Simulation summary

Compound  Symmetry  Case  Method  Remark  Result
amorphous In-Ga oxide (In:Ga = 1:1)  -  O atom (of those within 4 Å) whose 1s level changes most at an O vacancy (charge 0)  LAK with a full core hole on r2SCAN geometries  such values missed their lab check; a learned potential made the glass; some sites may ionize in a larger cell; some sites aren't minima in HSE06; some sites include a lasting rearrangement of the glass  centroid energy Ec of the O K-edge X-ray absorption spectrum (integration window 528–548 eV, 1 eV broadening, measured ZnO peak as energy calibrant, largest value for 16 sites) 539.23 eV; 1-sigma spread of the intensity-weighted mean energy of the O K-edge absorption over 16 sites 0.37 eV; O K-edge onset shift relative to the same atom without the defect, averaged over 16 sites -0.26 eV; O K-edge absorption onset shift relative to the same atom without the defect, minimum over 16 sites -0.64 eV; ΔE_onset (O K-edge XAS, same atom with defect minus without, max over 16 sites) 0.20 eV; 1σ dispersion of the change in onset position of the oxygen K absorption edge over 16 sites 0.27 eV
polar orthorhombic (Pca21) HfO2 with Al on 6.25% of the cation sites, Si on 3.12% of the cation sites and compensating vacancies on 1.56% of the O sites  -  stress-free, one quasi-random Hf29Al2SiO63 cell  r2SCAN+rVV10  -  mean static relative permittivity at constant strain 26.0; low-frequency dielectric constant along [100], the long axis, at constant strain 18.7; εb at fixed strain (static) 25.2; ε33^S (static, polar axis c) 34.0
TiN(111), with a full layer of NH in the places of the next N  -  reaction N-H* + InMe3 → N-InMe2* + CH4 (first ligand exchange), 0.93 nm² cell  rev-vdW-DF2//r2SCAN+rVV10  not checked against measurements  energy of adsorption before reaction, with negative values for bound states -0.53 eV; reaction energy from separated reactants to separated products -1.17 eV; reaction energy ΔE, separated reactants → adsorbed products (before desorption) -1.33 eV; E_des of the gaseous product 0.16 eV
gas-phase dissociation SiF2(OMe)⁻ → SiF2⁻ + OCH3  -  -  ωB97M-V//ωB97X-D3(BJ)  not checked against measurements  fragmentation energy at 0 K 4.59 eV
an extra Sb atom in organosilicate glass (SiCOH) with two methyl groups to three Si  -  charge 0, mean over cells  PBEsol on r2SCAN geometries  not checked against measurements; the glass is a bond-switching model  migration barrier over 10 Å from the lowest-energy site 1.88 eV
Si(111) whose top-layer Si atoms each carry one F  -  etch step (*Si)SiF3 + H(g) → *Si• + SiHF3(g) (H• breaking the last Si-Si back bond; once the site has reacted with 2 F2), simulation cell with a 1.15 nm² cross-section parallel to the surface  RPBE//r2SCAN+rVV10  not checked against measurements; an adsorbed atom starts beneath the surface  energy of adsorption before the reaction step (negative if bound) 0.05 eV; reaction energy from the separated reactants to the separated products -2.98 eV; reaction energy before product desorption, relative to the separated reactants -2.74 eV; desorption energy (E_des) of the gas-phase product -0.24 eV
cluster of 3 Ir atoms on the clean β-Si3N4(0001) surface  -  unreacted adsorbed state  rev-vdW-DF2  the same calculation in r2SCAN+rVV10 missed its lab check; the surface is metastable, as it has a lower form  energy of the heaped or upright form less the flat-lying form 2.02 eV
Al-substituted rutile TiO2 (8-f.u. supercell, 2 Al_Ti, 1 oxygen vacancy)  -  lowest arrangement found, (101) film strained 50% of the way to the lattice of IrO2, space group P1, the ideal rutile cell's axes, single domain at 0 K and fixed strain  DFT-PBEsol  the same calculation in r2SCAN+rVV10 missed its lab check; undoped rutile TiO2 comes out much too soft  ⟨εs⟩ 45.9; static relative permittivity along the film normal 67.7; zero-frequency relative permittivity along a 30.0; static relative permittivity along the b axis 29.1; static εr along c 78.5
gas-phase reaction Mo(thd)3 → Mo(thd)2 + thd  -  thd: 2,2,6,6-tetramethyl-3,5-heptanedionato  ωB97M(2)//PBE0-D3(BJ)  not checked against measurements  reaction enthalpy for bond cleavage at 298 K 437.2 kJ/mol
4H-SiC  P63mc  Hg on Si's site, on the hexagonal site of Si, net spin 1 μB at charge -1 and 0 μB at charge -2  DD-r2SCAN  -  (2-/1-) CTL above the VBM 1.72 eV; (2-/1-) CTL below the CBM 1.78 eV
amorphous InGaZnO4  -  O atom (bonded to 2 In and 2 Zn; 2.82 Å from the defect) at an O vacancy (charge 0; the missing O was bonded to 1 In, 1 Ga and 2 Zn; nearest metals In at 1.7 Å, Zn at 1.9 Å, Zn at 2.1 Å, Ga at 2.6 Å and In at 3.3 Å)  DFT-r2SCAN  not checked against measurements; a learned potential made the glass; with the core hole its sign may differ  initial-state contribution to the O 1s binding energy shift from the average over O atoms in the defect-free film 0.25 eV; O 1s binding energy shift without final-state effects, relative to the same atom in the absence of the defect 0.22 eV
gas-phase reaction of TaCl5 with Al(N(CH3)2)3 giving Ta(N(CH3)2)Cl4 and Al(N(CH3)2)2Cl by ligand exchange  -  -  PW6B95-D3(BJ)//ωB97X-D3(BJ)  not checked against measurements  ΔHr(T = 298 K) -75.0 kJ/mol
adsorption structure of CO on bare, non-hydroxylated m-HfO2(001)  -  intact molecule, surface coverage 0.95 nm^-2  rev-vdW-DF2//r2SCAN+rVV10  the surface is metastable, as it has a lower form; a bond of the surface opens  adsorption energy (negative if bound) -1.13 eV
alpha-quartz SiO2  -  C at an interstitial site, total magnetic moment 0 μB for q = 0 and 1 μB for q = -1  DD-r2SCAN  one vibration describes it poorly; such barriers missed their lab check, and real ones can be far lower  classical electron capture barrier at charge 0 from the configuration coordinate diagram 0.77 eV; Eb (Marcus), electron capture, q = 0 0.15 eV
monoclinic (P21/c) HfO2 with V on 6.25% of cation sites and N on 3.12% of anion sites  -  zero stress, one Hf30V2O62N2 special quasirandom structure (SQS)  DFT (LDA)  not checked against measurements  min(apc, bpc, cpc) 5.043 Å; second-longest pseudocubic lattice parameter 5.117 Å; pseudocubic long-axis length 5.210 Å
Ta(C2H4)(CH3)3Cl(ads) on Al3Ta(110) with Al termination  -  -  RPBE//rev-vdW-DF2  the same calculation in rev-vdW-DF2 missed its lab check  formation energy referenced to solid Ta and gas-phase CH4, HCl and H2 4.53 eV
Si(110)–SiO2 interface  -  Si atom (bonded to 3 Si at 2.36 to 2.49 Å; 2.1 Å from the defect's centre; 7.0 Å into the Si from the interface) at a Si vacancy (charge 0; 6.7 Å into the Si from the interface) in a stack  r2SCAN ΔSCF on HSE06 geometries  atoms' shifts narrowly missed their lab check; one small model of the interface; the frozen core made Si's shifts 12% too large in test molecules  Si 2p XPS chemical shift from the mean binding energy inside the defect-free silicon 0.01 eV
gas-phase dissociative electron attachment e⁻ + IrMe(CO)2 → IrMe(CO)⁻ + CO  -  -  CCSD(T)//ωB97X-D3(BJ)  not checked against measurements  thermochemical threshold at 0 K -0.28 eV
unmodified molybdenum (110)  -  ordered monolayer of the amine C10H6F17N (R-NH2 → RNH2*, R = 1H,1H,2H,2H-perfluorodecyl), areal density 2.38 nm⁻², 1-molecule supercell  rev-vdW-DF2  -  number of gauche defects in the chains 0 per cell; ⟨N_bonds⟩ (molecule–surface) 1 per molecule; length of the bond between the molecule's nitrogen atom and the surface molybdenum atom 2.32 Å
Si-Si cleavage by F⁻(aq) in SiGe modeled as the SiH2(OH)-Si(SiH3)2GeH3 cluster  -  3 additional explicit H₂O, etchant at 1 mol L⁻¹, associative reaction path  PBE0-D3(BJ)/SMD//B3LYP-D4  this method missed its lab check; in ωB97M-V/SMD it lies below a neighboring minimum, so is no barrier from that side; the vibrations don't confirm a saddle  ΔG(separated reactants → TS2) for Si–Si bond cleavage at 25 °C 30.2 kJ/mol
bilayer of a-Al2O3 on top of a-SiO2  -  O atom (bonded to 3 Al at 1.72 to 1.96 Å; 3.1 Å from the defect's centre; 5.2 Å into the amorphous Al2O3 from the interface) at an O vacancy (charge -2; 4.4 Å into the amorphous Al2O3 from the interface) in a stack  r2SCAN ΔSCF on HSE06 geometries  atoms' shifts narrowly missed their lab check; one small model of the interface; includes a wider rearrangement of the stack  ΔBE(O 1s) vs. the interior mean of defect-free amorphous Al2O3 -1.10 eV
Ge–H bond cleavage by F⁻ in the germanium cluster model Ge(GeH3)F2–H in aqueous solution  -  3 additional explicit H₂O, etchant at 1 mol L⁻¹, associative reaction path  ωB97M-V/SMD//B3LYP-D4  this method missed its lab check; no saddle was found, so a constrained structure stands in for it  electronic energy of the first saddle point (Ge–F bond formation) measured from the separated reactants -27.7 kJ/mol
FeCl2(10-14)  -  reaction Fe* + CO(g) → Fe(CO)* at a top Fe atom (originally bonded to 5 Cl), 1.50 nm² cell  r2SCAN+rVV10  not checked against measurements; another spin state is close in energy  reaction energy of the ligand's uptake -0.61 eV
Chevrel phase InMo6S8  -  structure optimized with r2SCAN  PBEsol + Boltzmann transport with a constant relaxation time  the same calculation in r2SCAN missed its lab check on Hall coefficients for a constant mean free path; the mean Hall coefficient's sign depends on the scattering that is assumed  ordinary low-field Hall coefficient RH for B ∥ a at 295 K (negative for electrons) -5.28 ×10⁻¹⁰ m³/C; low-field ordinary Hall coefficient RH at 295 K for B ∥ c -5.96 ×10⁻¹⁰ m³/C; orientation-averaged normal Hall coefficient at 295 K (low field, negative for n-type conduction) -5.50 ×10⁻¹⁰ m³/C
a-InGaZnO (In:Ga:Zn = 2:1:3)  -  O atom (bonded to 1 In and 3 Zn; 3.97 Å from the defect) at an O vacancy holding one H (charge +1; as H on metal; the missing O was bonded to 2 In and 2 Zn; nearest metals In at 1.9 Å, Zn at 1.9 Å, In at 2.4 Å, Zn at 2.4 Å and Zn at 3.7 Å)  DFT-r2SCAN  such values missed their lab check; a learned potential made the glass  ¹⁷O quadrupolar coupling constant C_Q -1.76 MHz; EFG tensor asymmetry 0.81
amorphous In2O3  -  O atom (bonded to 4 In; 2.76 Å from the defect) at an O vacancy holding one H (charge +1; as H on metal; the missing O was bonded to 4 In; nearest metals In at 2.0 Å, In at 2.5 Å, In at 2.6 Å, In at 3.0 Å and In at 3.7 Å)  DFT-r2SCAN  such values missed their lab check; a learned potential made the glass  ¹⁷O quadrupolar coupling constant C_Q 3.45 MHz; EFG tensor asymmetry 0.62
the reaction Mo(NH3)F5* → Mo(NH2)F5* + H* on Mo/N-terminated β-Mo2N(001)  -  -  RPBE//rev-vdW-DF2  -  Ea from the adsorbed reactant 1.51 eV
gaseous LaBr2⁺  -  singlet, cation of: lanthanum dibromide  ωB97X-D3(BJ)  -  harmonic vibrational frequency of mode 1 of 3 (ascending order) 54 cm⁻¹; harmonic vibrational frequency of mode 2 of 3 (ascending order) 283 cm⁻¹; harmonic vibrational frequency of mode 3 of 3 (ascending order) 296 cm⁻¹
θ-Al2O3  C2/m  vacancy of Al next to a vacancy of O, charge +1, spin 1, on the Al site with 4 O at a mean 1.77 Å and the O site with 3 Al at a mean 1.83 Å, about C1 symmetry, nucleus: O with 4 Al at 1.80 to 2.03 Å, 2.63 Å from the atom with the most spin  PBEsol on HSE06 geometries  -  isotropic ¹⁷O hyperfine constant A_iso -2.30 MHz; A_dip(¹⁷O) (A∥ = A_iso + 2A_dip) -3.72 MHz; ¹⁷O quadrupolar coupling constant CQ -0.84 MHz; ∫(ρ↑ − ρ↓) dV over the atom's Voronoi cell 0.043 electrons
Ru(0001) with one fcc-bound H atom per top-layer Ru atom  -  surface Ru atom (bonded to 3 H and 9 Ru, and to Cl of the adsorbate; 0.1 Å above the adsorbate-free surface's top heavy atom; one of 3 alike) beside adsorbed atomic Cl, θ = 0.99 nm⁻²  r2SCAN+rVV10  -  min. Ru-H bond distance 1.87 Å; longest Ru–H bond length 1.88 Å; min. Ru-Ru bond distance 2.63 Å; max. Ru-Ru bond distance 2.74 Å; Ru–Cl bond length to the adsorbate 2.51 Å
reaction (Cp)* → CHCHCHCHCH* on Si-terminated PtSi(011) (axes b < a < c)  -  -  rev-vdW-DF2  this method missed its lab check  Ea from the adsorbed reactant 1.79 eV
Si-terminated IrSi(011) slab (axes b < a < c) carrying adsorbed IrF3  -  -  r2SCAN+rVV10//rev-vdW-DF2  the same calculation in rev-vdW-DF2 missed its lab check on binding energies; some starts fell apart, so it may be short-lived  Gibbs free energy change on adsorption (harmonic) at 200 °C and 10 Pa -4.04 eV; Gibbs free energy change on adsorption (harmonic) at 300 °C and 10 Pa -3.75 eV; Gibbs free energy change on adsorption (harmonic) at 400 °C and 10 Pa -3.46 eV